Simulation summary

[r2SCAN] gamma titanium aluminide(101) surface: electron work function = 4.36 eV
[r2SCAN] scandium nickel arsenide (ScNi4As2) (#166), (10-17) facet, non-spin-polarized: electron work function = 4.65 eV
[r2SCAN] Hf2OsSi2 (P4/mbm), (201) surface: electron work function = 4.31 eV
[r2SCAN] Ti2MnCo3 intermetallic (#166), (11-23) facet: electron work function = 4.25 eV